Calculated properties

| formula | space group | method | remark | result | measured |
|---|---|---|---|---|---|
| K2VF5·H2O | C2/c | r2SCAN+U | - | hydrogen 1s occupation number per atom 0.3; normalized first moment of the occupied H 1s projected density of states about the VBM -9.12 eV; fluorine 2p occupation number per atom 5.7; normalized first moment of the occupied F 2p projected density of states about the VBM -4.53 eV | - |
| AgAlS2 (silver aluminum sulfide) | R3m, No. 160 | r2SCAN | - | ΔE_hull 89 meV atom⁻¹; cohesive energy (E_coh) 3.92 eV/atom; volumetric mass density 4.48 g/cm³ | AgAlS2 (chalcopyrite, I-42d): density = 3.94 g/cm³ |
| Ag2PdAuCl8 | P-1, No. 2 | HSE06 | - | largest absolute integrated magnetization in any Ag atomic sphere 0.17 Bohr magnetons | - |
| Bi2NiUO8 | Cmmm, No. 65 | r2SCAN+U | - | uranium 6d occupation number per atom 1.7; centroid of the occupied U 6d PDOS (EF = 0) -4.66 eV; uranium 5f occupation number per atom 2.4; centroid of the occupied U 5f PDOS (EF = 0) -3.08 eV; oxygen 2p occupation number per atom 4.8; centroid of the occupied O 2p PDOS (EF = 0) -3.51 eV | - |
| CaCuScTeS2 | Cmcm, No. 63 | r2SCAN | - | mean Bader effective charge QB of Ca 1.52 e; mean Bader effective charge QB of Cu 0.24 e; mean Bader effective charge QB of Sc 1.81 e; mean Bader effective charge QB of Te -1.02 e; mean Bader effective charge QB of S -1.28 e | - |
| Ca5P8 | C2/m, No. 12 | HSE06 | - | calculated band-gap energy 1.88 eV | - |
| YRuIn5 | P4/mmm, No. 123 | r2SCAN | - | plasma frequency ωp 4.37 eV; RMS Fermi velocity 6.60 ×10⁵ m/s; product of resistivity and mean free path 17.8 ×10⁻¹⁶ Ω m²; lowest Drude plasma frequency 4.08 eV; maximum plasma energy ħω_p 4.50 eV; electrical resistivity times electron mean free path (ρ·λ) for transport along the best axis 16.4 ×10⁻¹⁶ Ω m² | - |
| Heusler Co2VAl | - | r2SCAN + spin-orbit coupling | - | Co orbital moment for magnetization along the a axis 0.022 Bohr magnetons; V orbital moment for magnetization along the a axis 0.010 Bohr magnetons | - |
| CuZnAuF6 | C2/c, No. 15 | r2SCAN | - | mh* along b 32 m_0; hole effective mass at 6° from [101] 45 m_0 | - |
| BaAg12 | I4/mmm | r2SCAN | - | resistivity × MFP, worst axis 19.4 ×10⁻¹⁶ Ω m² | - |
| Tl2ErInI6 | R3, No. 146 | r2SCAN+rVV10 | 4f levels left out | ΔE_hull 50 meV atom⁻¹; volumetric mass density 5.49 g/cm³; SOC-corrected formation energy -0.944 eV/atom | - |
| Hf2TiGa | P4/mmm, No. 123 | r2SCAN | - | volume-normalised absorption cross-section of a small spherical particle in water over 400–700 nm 15 μm²/μm³; volume-normalised absorption cross-section of a small spherical particle in water over 700–1350 nm 4.1 μm²/μm³ | - |
| DyIrF7 | P21, No. 4 | r2SCAN | - | Curie point with 4f moments omitted 4.7 K; mean-field transition temperature TMF without 4f moments 8.1 K; Weiss temperature neglecting the 4f magnetic moments 8.1 K; magnon bandwidth 9.4 meV; spin-wave stiffness constant D 11 meV Å²; A_exch 0.03 pJ/m | - |
| Ba4BiAsCl2 | P2/m, No. 10 | r2SCAN + spin-orbit coupling | - | bandgap (r2SCAN, SOC included) 0.61 eV | - |
| LaPdAu11 | C2/m | r2SCAN | - | magnitude of CQ(Pd) 101 MHz; highest pure quadrupole resonance frequency of palladium 29.6 MHz | - |
| MgZn2(AsO4)2 | P21/c, No. 14 | r2SCAN | - | average volume of magnesium atoms by Bader partitioning 4.8 Å³; average volume of zinc atoms by Bader partitioning 10.5 Å³; average volume of arsenic atoms by Bader partitioning 7.7 Å³; average volume of oxygen atoms by Bader partitioning 15.8 Å³ | - |
| CrNi5As | P4/mmm | r2SCAN | - | Cr 3d projected DOS at the Fermi level (states/eV per Cr atom) 2.41; Ni 3d projected DOS at the Fermi level (states/eV per Ni atom) 0.75; As 4s projected DOS at the Fermi level (states/eV per As atom) 0.047; As 4p projected DOS at the Fermi level (states/eV per As atom) 0.22 | - |
| SrAu2Ge2 | I4/mmm, No. 139 | r2SCAN | - | interband imaginary permittivity ε″ at 3 eV 16; interband imaginary permittivity ε″ at 5 eV 6.1 | - |
| K3Ce2VSe6 | C2/m, No. 12 | r2SCAN+rVV10 | - | volume 28.3 Å³/atom | - |
| Li2CuBrCl2 | Cmc21, No. 36 | r2SCAN | - | minimum copper–chlorine bond distance d_min 2.33 Å; minimum lithium–chlorine bond distance d_min 2.37 Å; minimum copper–bromine bond distance d_min 2.45 Å | - |
| Ag5UCl12 | P-1, No. 2 | r2SCAN+rVV10 | - | saturation magnetization 0.078 T; spin polarization of the density of states at the Fermi level -74 % | - |
| Sc2(SeO4)3 | P21/c, No. 14 | r2SCAN | - | elastic tensor component C44 23.9 GPa; elastic tensor component C55 26.3 GPa; elastic tensor component C66 40.3 GPa; elastic tensor component C15 5.2 GPa; elastic tensor component C25 4.3 GPa; elastic tensor component C35 5.7 GPa | - |
| BaSrMgAs2 | Cmc21, No. 36 | r2SCAN + spin-orbit coupling | - | SO split-off energy 0.17 eV; magnitude of the valence-band spin splitting 0.00 meV; linear-in-k valence-band spin-splitting parameter 0.21 eV Å; spin splitting of the conduction band 0.00 meV; conduction-band spin-splitting coefficient α 0.06 eV Å | - |
| Cs2PaOCl5 | I4mm, No. 107 | r2SCAN+rVV10 | - | ΔE_hull 11 meV atom⁻¹; cohesive energy (E_coh) 4.54 eV/atom; volumetric mass density 4.07 g/cm³; SOC-corrected formation energy -2.564 eV/atom | - |
| C17H16N2O5 | Cc, No. 9 | r2SCAN+rVV10 | - | average volume of carbon atoms by Bader partitioning 9.9 Å³; average volume of hydrogen atoms by Bader partitioning 6.2 Å³; average volume of oxygen atoms by Bader partitioning 15.8 Å³; average volume of nitrogen atoms by Bader partitioning 9.2 Å³ | - |
| KF·4H2O | P21/c | r2SCAN+rVV10 | - | pressure coefficient of the band gap dE_g/dP 57.2 meV/GPa; calculated hydrostatic deformation potential of the gap (dE_g/dlnV) -1.28 eV; calculated logarithmic volume derivative of the minimum direct bandgap -0.86 eV; bulk modulus under hydrostatic loading 22.4 GPa | - |
| C18H15BrNO3P | P-1, No. 2 | r2SCAN+rVV10 | - | oxygen 2p occupation number per atom 4.7; normalized first moment of the occupied O 2p projected density of states about the VBM -4.76 eV; nitrogen 2p occupation number per atom 4.1; normalized first moment of the occupied N 2p projected density of states about the VBM -5.75 eV; bromine 4p occupation number per atom 5.0; normalized first moment of the occupied Br 4p projected density of states about the VBM -2.40 eV | - |
| CsAsP2O8 | P-3 | r2SCAN | - | ΔE_hull 0.0 meV atom⁻¹; cohesive energy (E_coh) 4.82 eV/atom; volumetric mass density 3.78 g/cm³ | - |
| Li3NpBr8 | C2/m | r2SCAN+rVV10 | - | minimum lithium–bromine bond distance d_min 2.58 Å; minimum neptunium–bromine bond distance d_min 2.69 Å | - |
| La6SbP2Se3 | C2/m, No. 12 | r2SCAN+rVV10 | - | volume 29.1 Å³/atom | - |
| CaAgAs | P4/nmm | r2SCAN | - | formation energy per atom -0.85 eV/atom | - |
| C4H10N16O8 | P-1, No. 2 | r2SCAN+rVV10 | - | B0 23 GPa | - |